{"compound": "MoSi₂(110) surface step SiCl₃OH(a) → SiCl₂OH(a) + Cl(a) (tetragonal phase, Mo/Si-terminated)", "method": "rev-vdW-DF2", "d(Si–Cl) at the transition state for the bond being cleaved [Å]": 3.01, "magnitude of the imaginary frequency at the transition state in the rigid-slab approximation [cm^-1]": 52, "q_ads(TS), net Bader charge [e]": -0.99, "zero-point energy correction to the forward activation energy [eV]": 0.00}
{"compound": "Si₂Cl₆(ads) → SiCl₂SiCl₃(ads) + Cl(ads) on Si-terminated CoSi₂(111), iPr-amd-precovered at 1.3 nm⁻²", "system": "1.49 nm² cell, iPr-amd: N,N'-diisopropylacetamidinate", "method": "rev-vdW-DF2", "d(Si–Cl) at the transition state for the bond being cleaved [Å]": 2.11, "magnitude of the imaginary frequency at the transition state in the rigid-slab approximation [cm^-1]": 88, "q_ads(TS), net Bader charge [e]": -0.42, "zero-point energy correction to the forward activation energy [eV]": -0.03}
{"compound": "the reaction SiCl3N(CH3)2* → SiCl2N(CH3)2* + Cl* on Si-terminated HfSi(210) (axes b < c < a)", "method": "rev-vdW-DF2", "d(Si–Cl) at the transition state for the bond being cleaved [Å]": 2.12, "magnitude of the imaginary frequency at the transition state in the rigid-slab approximation [cm^-1]": 60, "q_ads(TS), net Bader charge [e]": -0.30, "zero-point energy correction to the forward activation energy [eV]": -0.01}
{"compound": "SiH₃Cl* → SiH₃* + Cl* on Ni/Si-terminated NiSi(111) with 2.6 preadsorbed PF₃ per nm²", "system": "slab cell with a surface area of 1.16 nm²", "method": "rev-vdW-DF2", "d(Si–Cl) at the transition state for the bond being cleaved [Å]": 2.29, "magnitude of the imaginary frequency at the transition state in the rigid-slab approximation [cm^-1]": 201, "q_ads(TS), net Bader charge [e]": -0.16, "zero-point energy correction to the forward activation energy [eV]": -0.03}